Calculated properties

* titanium disilicide (TiSi2) (Cmcm), Ru solute, rich limits set by the pure elements or spontaneous vacancies, ignoring other compounds: r2SCAN meta-GGA (remark: this method missed its lab check; this route is in doubt) equilibrium activation energy of diffusion by Ti vacancies, from its most stable site (Ti-rich) 9.41 eV, equilibrium activation energy of diffusion by Ti vacancies, from its most stable site (Si-rich) 5.89 eV
* titanium diboride (TiB2) (P6/mmm), Pt solute, rich limits set by the pure elements or spontaneous vacancies, ignoring other compounds: PBEsol on r²SCAN geometries (remark: the same calculation in r2SCAN missed its lab check; may not be converged with the cell's size; this route is in doubt) equilibrium activation energy of diffusion by Ti vacancies, from its most stable site (Ti-rich) 12.27 eV, equilibrium activation energy of diffusion by Ti vacancies, from its most stable site (B-rich) 6.97 eV